K$_2$NbSe$_3$ (C2/m), bands: r2scan, kelvin: 600
functional: r2SCAN+DMFT on the frontier bands at 600 K, paramagnetic
paramagnet's lasting local moment along one axis by DMFT on the frontier bands: 1 μB

NaSe$_2$Ti (R$\bar{3}$m), u: 3.8, j: 0.53, bands: r2scan, kelvin: 760
functional: r2SCAN+DMFT on the frontier bands at 760 K with U = 3.8 eV and J = 0.53 eV, paramagnetic
paramagnet's lasting local moment along one axis by DMFT on the frontier bands: 1 μB

Li$_2$O$_6$RuTa (Pc), bands: r2scan, kelvin: 600
functional: r2SCAN+DMFT on the frontier bands at 600 K, paramagnetic
paramagnet's lasting local moment along one axis by DMFT on the frontier bands: 2.9 μB